Simulation summary

Q: What does r²SCAN give for W-doped MgZnO2 (Pmc2₁), 6.25% W_Zn, 1.3×10²¹ cm⁻³ (ordered alloy, periodic array of neutral dopants, at the undoped r2SCAN lattice, site symmetry 1, no spin-orbit coupling) (remark: not checked against measurements; another form is close in energy, and other methods may prefer it)?
A: The CB group velocity divided by that of the pristine host, corrected for supercell folding and taken at the level one electron per impurity atom would reach is 0.77, the conduction-band unfolding weight at the nominal Fermi energy for one electron per impurity is 70 %, the relative W weight in conduction-band states at the one-electron-per-dopant filling level is 19 % and the replaced-atom character of the undoped conduction band at the energy corresponding to a filling of one electron per dopant is 1.9 %.

Q: What does r²SCAN give for InGaZnO4 (R3m) with Ta on 11.1% of the Ga sites (1.4×10²¹ cm⁻³) (crystal with Ga and Zn in separate layers, periodic array of neutral dopants, at the undoped r2SCAN lattice, site symmetry m, no spin-orbit coupling) (remark: not checked against measurements; another form is close in energy, and other methods may prefer it)?
A: The relative band velocity at E_F (doped/undoped, with the dopant-array band-folding correction) is 0.98, the spectral weight retained by the unfolded band at E_F is 94 %, the Ta contribution to the band at the Fermi level is 2.3 % and the projected weight of the undoped band on the atom to be replaced, at the Fermi surface is 2.0 %.

Q: What does HSE06 on r2SCAN geometries give for GaP (F-43m) with Sn replacing 3.12% of the Ga atoms (7.7×10²⁰ cm⁻³) (periodic neutral impurities, r2SCAN lattice of the undoped host, spin-orbit coupling neglected) (remark: not checked against measurements)?
A: The relative band velocity at E_F (doped/undoped, with the dopant-array band-folding correction) is 0.98, the spectral weight retained by the unfolded band at E_F is 91 %, the Sn contribution to the band at the Fermi level is 7.7 % and the projected weight of the undoped band on the atom to be replaced, at the Fermi surface is 1.9 %.